| Crystal | Symmetry | Case | Theory | γ_surf [J/m^2] |
|---|---|---|---|---|
| (0 0 1)-oriented Ba2PdS3 surface | Immm, no. 71 | outermost layer S, subsurface Ba | r2SCAN+rVV10 | 0.42 |